DFT results

1. zinc chromium selenide (ZnCr$_{2}$Se$_{4}$) in P6$_{3}$mc: r²SCAN E$_{form}$ -0.83 eV atom⁻¹
2. Ca$_{3}$P$_{3}$N$_{7}$ in C222$_{1}$: r²SCAN E$_{form}$ -1.12 eV atom⁻¹
3. MgZn2-type TmOs$_{2}$: PBE E$_{form}$ -0.35 eV atom⁻¹
4. erbium palladium phosphide (Er$_{3}$Pd$_{7}$P$_{4}$) in C2/m: r²SCAN E$_{form}$ -1.08 eV atom⁻¹
5. AgMnF3 in P63/mmc: r2SCAN+U E$_{form}$ -2.14 eV atom⁻¹
6. KCa(OH)$_{3}$ in R3c: r2SCAN+rVV10 E$_{form}$ -1.79 eV atom⁻¹
7. LiCuO2 in R-3m: PBEsol E$_{form}$ -1.08 eV atom⁻¹
8. LiCo$_{3}$Ge$_{2}$O$_{8}$ in R-3m: r2SCAN+U E$_{form}$ -1.66 eV atom⁻¹
9. cesium calcium zinc chloride (CsCaZnCl$_{5}$) in P-1: r2SCAN+rVV10 E$_{form}$ -2.22 eV atom⁻¹
10. magnesium nickel silicide (MgNi$_{2}$Si) in Pmmn: PBE E$_{form}$ -0.40 eV atom⁻¹
11. BaSrTaMoO$_{6}$ in P4/nmm: r²SCAN E$_{form}$ -2.98 eV atom⁻¹
12. SiC in Cmc21: PBE E$_{form}$ -0.16 eV atom⁻¹; vs measured: SiC (β, cubic, F-43m): formation enthalpy = -65.3 kJ/mol (298 K)